Simulation summary

When the (110) surface of CsKSe (F-43m) (14.2 Å film) is calculated with WC, the VBM depth below vacuum is 3.21 eV.
When an ultrathin sheet of hexagonal InS (P6_3/mmc, no. 194) (2 monolayers) is calculated with PBEsol+D3(BJ), the VBM depth below vacuum is 6.03 eV.
We ran HSE06@PBE on an ultrathin sheet of WS2 and found that its VBM depth below vacuum is 5.94 eV.
When the (0001) surface of hexagonal Ti3Se4 (P6_3/m, no. 176) (slab thickness = 5.3 Å) is calculated with PBE, the VBM depth below vacuum is 4.53 eV.
We ran PBEsol on the (100) surface of orthorhombic ordered Cd0.5Zn0.5O (Pmn2_1, no. 31) (slab thickness = 6.8 Å) and found that its VBM depth below vacuum is 5.90 eV.
We ran HSE06@PBE on the (001) surface of rock-salt MgS (Fm-3m, no. 225) (slab thickness = 10.4 Å) and found that its VBM depth below vacuum is 6.24 eV.
We ran PBEsol on the (100) surface of β-Ga2O3 (slab thickness = 11.9 Å) and found that its VBM depth below vacuum is 7.07 eV.
When the (100) surface of tetragonal Ag2KAsO4 (I-42m, no. 121) (slab thickness = 14.7 Å) is calculated with r2SCAN+D4, the VBM depth below vacuum is 5.45 eV.
We ran HSE06 on the (11-20) surface of trigonal Ca2NH (P-3m1, no. 164) (slab thickness = 7.0 Å) and found that its VBM depth below vacuum is 2.85 eV.
We ran PBE+D4 on an ultrathin sheet of orthorhombic GaTeCl (Pnnm, no. 58) (2 monolayers) and found that its VBM depth below vacuum is 6.53 eV.
We ran PBEsol on the (010) surface of monoclinic As2STe2 (Cm, no. 8) (slab thickness = 3.9 Å) and found that its VBM depth below vacuum is 5.37 eV.
We ran optB88-vdW on a sheet of WSSe (Cm) (1 layer) and found that its VBM depth below vacuum is 5.75 eV.
We ran r2SCAN+D4 on an ultrathin sheet of monoclinic Bi3SbSeTe5 (Pm, no. 6) (2 monolayers) (remark: doubtful) and found that its VBM depth below vacuum is 5.00 eV.
We ran PBE on the (11-20) surface of trigonal InCuO2 (P3m1, no. 156) (slab thickness = 5.2 Å) and found that its VBM depth below vacuum is 4.67 eV.
When the (110) surface of zinc-blende HgSe (F-43m, no. 216) (slab thickness = 11.1 Å) is calculated with HSE06, the VBM depth below vacuum is 5.83 eV. Experiment gives HgSe (F-43m) an ionisation energy of 5.8 eV (photoelectric threshold).
When the (11-20) surface of trigonal ordered Sn0.25Si0.75C (P3m1, no. 156) (slab thickness = 8.0 Å) is calculated with HSE06, the VBM depth below vacuum is 5.52 eV.
When the (100) surface of body-centered tetragonal ZnO (slab thickness = 8.3 Å) is calculated with HSE06@PBE, the VBM depth below vacuum is 7.16 eV. Experimentally, ZnO (P63mc) has an ionisation energy of 7.4 eV.
When the (11-20) surface of rhombohedral ordered ZnSe0.5Te0.5 (R3m, no. 160) (slab thickness = 8.3 Å) is calculated with HSE06, the VBM depth below vacuum is 5.97 eV.
We ran PBE on a (10-10)-oriented film of CdTe (roughly 12 Å in thickness, outermost Te sites occupied by S) and found that its VBM depth below vacuum is 5.53 eV.
When the (010) surface of monoclinic HfAgRbTe3 (P2_1/m, no. 11) (slab thickness = 8.3 Å) is calculated with PBEsol, the VBM depth below vacuum is 4.65 eV.
When the (100) surface of rutile-type ZrO2 (P42/mnm) (12.3 Å film) is calculated with PBE, the VBM depth below vacuum is 7.51 eV.
When arsenic at the selenium position in a sheet of Sb2SeTe2 (+1.2% in-plane biaxial strain, 1 in 7 substituted) is calculated with HSE06, the VBM depth below vacuum is 5.31 eV.
When an ultrathin sheet of ordered AlTe0.5Se0.5 is calculated with PBE (remark: doubtful), the VBM depth below vacuum is 5.51 eV.
When a sheet of GeSb2SeTe3 is calculated with PBE (remark: doubtful), the VBM depth below vacuum is 4.89 eV.
We ran LDA on an ultrathin sheet of monoclinic SnSSe (P2_1/m, no. 11) (1 ML) and found that its VBM depth below vacuum is 6.34 eV.
When the (0001) surface of trigonal Al2O3 (P3_121, no. 152) (slab thickness = 8.3 Å) is calculated with PBEsol, the VBM depth below vacuum is 7.01 eV.
When the (11-20) surface of rhombohedral SnGeSTe (R3m, no. 160) (slab thickness = 4.2 Å) is calculated with HSE06, the VBM depth below vacuum is 5.22 eV.
When an ultrathin sheet of rhombohedral Sb2Te3 (R-3m, no. 166) (2 monolayers) is calculated with r2SCAN, the VBM depth below vacuum is 4.66 eV.
We ran rSCAN on the (11-20) surface of rhombohedral GaCuTe2 (R-3m, no. 166) (slab thickness = 4.0 Å) and found that its VBM depth below vacuum is 5.42 eV.
We ran HSE06 on a (010)-oriented film of InScYN3 (thickness ≈ 7 Å, indices referred to the ordered cell, La substituted for the outermost Y) and found that its VBM depth below vacuum is 3.88 eV.
When the (10-10) surface of wurtzite InP (P6_3mc, no. 186) (slab thickness = 14.6 Å) is calculated with PBE+D3(BJ), the VBM depth below vacuum is 5.09 eV. Experiment gives InP (F-43m) an ionisation energy of 5.75 eV.
When the (11-20) surface of trigonal GaIn2As3 (P3m1, no. 156) (slab thickness = 8.4 Å) is calculated with r2SCAN, the VBM depth below vacuum is 5.18 eV.